Computed values

rock-salt ScBi (Fm-3m) by r2SCAN+rVV10, Reuss's bound at 300 K => Reuss-averaged bulk modulus BR at 300 K (r2SCAN+vdW) 63.0 GPa
Ba2CdTe3 (Pnma) by r2SCAN+rVV10, Reuss's bound at 300 K => Reuss-averaged bulk modulus BR at 300 K (r2SCAN+vdW) 30.8 GPa
orthorhombic ZnAl2GeN4 (Pmn21, No. 31) by r2SCAN+rVV10, Reuss's bound at 300 K => Reuss-averaged bulk modulus BR at 300 K (r2SCAN+vdW) 195.6 GPa
rhombohedral Te4O9 (R-3, No. 148) by r2SCAN+rVV10, Reuss's bound at 300 K => Reuss-averaged bulk modulus BR at 300 K (r2SCAN+vdW) 39.5 GPa